Computed values

| Crystal | Symmetry | Case | Theory | Remark | Result |
|---|---|---|---|---|---|
| reaction Al(EtCp)(CH3)2* → Al(EtCp)(CH3)* + CH3* on Al/Ir-terminated IrAl(110) | - | - | r2SCAN+rVV10//rev-vdW-DF2 | the same calculation in rev-vdW-DF2 missed its lab check | activation barrier from the adsorbed reactant 0.25 eV; energy of the transition state relative to the gas-phase reactant -3.49 eV |
| OSG network (SiCOH) of composition Si$_{32}$C$_{16}$O$_{48}$H$_{32}$ whose bridging units are 25% CH$_{2}$ | - | reaction Si-O + HBr → Si-Br + H-O of one molecule with one Si-O bond, for one 1.64 Å Si–O bond selected for low transition-state energy, attacked Si coordinated by 3 O and 1 C, leaving O by 2 Si, Si–O–Si angle 135° | r2SCAN on r2SCAN+rVV10 geometries | the same calculation in r2SCAN+rVV10 missed its lab check on reaction energies; the glass is a bond-switching model | reaction energy (from the free gas and the empty glass, negative if favourable) 0.64 eV |
| HfO$_{2}$ in the tetragonal P42/nmc phase | - | lattice-matched to the polar phase's (101) plane under -1% biaxial strain, in its own preferred orientation by energy | DFT-LDA | the same calculation in r2SCAN+rVV10 missed its lab check | energy relative to the polar Pca21 film 71.4 meV per formula unit |
| rhombohedral LaAlO$_{3}$ | - | Si-on-Al substitution, charge +1, atom: Al with 6 O at 1.89 to 2.00 Å, 3.8 Å from the defect | HSE06 ΔSCF on r2SCAN geometries | such values missed their lab check, which had only other elements | core-level Al 2p binding-energy shift (relative to the perfect crystal) 0.26 eV |
| SiCl$_{3}$N(C(CH$_{3}$)(NCH(CH$_{3}$)$_{2}$))(CH(CH$_{3}$)$_{2}$) on the Ni/Si-terminated NiSi(111) surface | - | - | rev-vdW-DF2 | a lower, chelated state may have been missed | shortest bond from adsorbate C to surface Si 2.04 Å; shortest bond from adsorbate N to surface Si 1.80 Å; longest C-C bond length within the adsorbate 1.54 Å; longest C-N bond length within the adsorbate 1.50 Å; N-Si bond length within the adsorbate 1.73 Å; longest Si-Cl bond length within the adsorbate 2.07 Å |
| 2H-WSe$_{2}$ | #194 | H in an interstitial position neighboring a P-on-Se substitution, 2H polytype, experimental lattice constants, charge state 0 | r²SCAN | such values missed their lab check, which had only other elements | initial-state W 4f binding-energy shift from the perfect crystal (mean over 3 atoms 2.9 Å from the defect's centre) -0.17 eV; initial-state Se 3d binding-energy shift from the perfect crystal (mean over 9 atoms 3.3 Å from the defect's centre) 0.01 eV; initial-state Se 3d binding-energy shift from the perfect crystal (one atom 3.8 Å from the defect's centre) 0.01 eV; initial-state W 4f binding-energy shift from the perfect crystal (one atom 4.4 Å from the defect's centre) 0.02 eV; initial-state Se 3d binding-energy shift from the perfect crystal (mean over 5 atoms 5.0 Å from the defect's centre) -0.04 eV |
| Sc-doped wurtzite GaN with Sc on 25% of cation sites | - | (0001) film, +2% epitaxial strain, one Ga$_{36}$Sc$_{12}$N$_{48}$ SQS supercell | r²SCAN | not checked against measurements | electromechanical coupling kt² 12.4 % |
| Ti(NMe2)4 adsorbed on bare cubic TaN(100), distorted | - | coverage 0.65 per nm², intact | r2SCAN+rVV10 | this method missed its lab check; partly dissociated, with a bond stretched by over 18%; the thin slab distorts; the surface is metastable, as it has a lower form | adsorption energy (negative if bound) -4.08 eV |
| clean Cu(111) surface | - | reaction Hf(OtBu)4 → Hf(OtBu)3* + OtBu* (Hf(OtBu)4 = tetrakis(tert-butoxo)hafnium) at a full inhibitor layer of pyridine (bound by pyridine → C5H4N* + ½ H2; 4.7 per nm²), less one molecule per cell,, 1.48 nm² surface unit cell, gas-phase pressure of 10 Pa | transition-state theory on optB88-vdW//r2SCAN+rVV10 | not checked against measurements; a surface atom is drawn up, over an unknown barrier; from a constrained structure, not a true saddle; with estimated vibrations | log10 of the rate constant of the reaction from the adsorbed state in s⁻¹ (250 °C) -20.4 |
| interstitial H at the metastable form of the coincidence interface of IrAl(110) with O-terminated α-quartz SiO2(0001) | - | Γ = 1/1.27 atoms/nm², 10:6 interface supercell, twisted by 0°, SiO$_{2}$ lattice strained 1.4% and -0.6% | RPBE | the same calculation in r2SCAN missed its lab check; an idealized interface, with no sites tried inside the SiO2; the partner has distorted; the clean interface may be only metastable; the conductor would break within itself first; the fracture surfaces are metastable; the bare oxygen-rich face may have a lower form | Rice-Wang change in the work of separation per solute atom (negative if embrittling) (solute on the IrAl fracture surface) 0.19 eV |
| non-crystalline In-Ga oxide of metal composition In:Ga = 1:1 | - | O atom (bonded to 1 In and 2 Ga; 3.34 Å from the defect) at an O vacancy holding two H (charge +2; as one H on metal and a hydroxyl; the missing O was bonded to 2 In and 1 Ga; nearest metals Ga at 1.9 Å, In at 2.3 Å, In at 2.3 Å, Ga at 3.6 Å and In at 3.7 Å) | HSE06 on r2SCAN geometries | such values missed their lab check; a learned potential made the glass | quadrupole coupling C_Q of ¹⁷O 5.52 MHz |
| anatase TiO2 with 2 In for Ti and 1 O vacancy in 8 formula units | - | lowest arrangement found, stress-free, space group P1, the ideal anatase cell's axes a ≤ b, single domain at 0 K and fixed strain | GGA-PBEsol | the same calculation in r2SCAN+rVV10 missed its lab check; the anatase cell is probably only metastable; the anatase cell is partly reconstructed | mean static permittivity 21.0; static permittivity along a 15.7; static permittivity along b 26.2; static permittivity along c 21.2 |